Calculated properties

Q: What does r2SCAN + T-matrix and Boltzmann transport give for a substitutional Be impurity at the C site (Be_C) in 4H-silicon carbide (P6_3mc) (4H, C(k) site, q = -2, defect concentration 1×10²⁰ cm⁻³, free-carrier scattering neglected, directionally averaged) (remark: this method missed its lab check on dopants that give free carriers; the defect's scattering is probably a little low; the change in the bonds probably reaches beyond the atoms calculated)?
A: The lattice thermal conductivity at 200 K is 513 W/(m K), the lattice thermal conductivity at 400 K is 189 W/(m K) and the lattice thermal conductivity at 600 K is 120 W/(m K).

Q: What does transition-state theory on optB88-vdW//r2SCAN+rVV10 give for ethanethiol adsorbed on clean Ru(0001) (1.01 nm² periodic slab model) (remark: not checked against measurements)?
A: The Arrhenius activation energy of molecular desorption (250 °C) is 1.51 eV, the log10 of the rate constant of molecular desorption in s⁻¹ (150 °C) is -0.7, the log10 of the rate constant of molecular desorption in s⁻¹ (250 °C) is 2.8, the log10 of the rate constant of molecular desorption in s⁻¹ (350 °C) is 5.1 and the log10 of the rate constant of molecular desorption in s⁻¹ (450 °C) is 6.8.